Co3Ga (Pmmn, #59) by HSE => calculated band gap E_g 0.0 eV